At the HSE level, Sn migration by the interstitial mechanism in ZrO2 (P21/c) (monoclinic, charge +4) shows an Em along [1 0 1] of 2.05 eV.
At the HSE level, diffusion of interstitial Fe in diamond-cubic C (q = 0, unpaired electrons: 2) shows a migration energy (Em) for three-dimensional transport of 0.65 eV.
At the r²SCAN level, diffusion of interstitial H in wurtzite AlN (q = +1) shows a migration energy for two-dimensional diffusion in the (0 0 1) plane of 0.89 eV and an upper limit on E_mig for 3D diffusion of 0.95 eV.
At the r2SCAN on a learned potential's paths level, diffusion of interstitial Si in CaF2-type CoSi2 (path: the easiest) shows a migration barrier of 2.06 eV.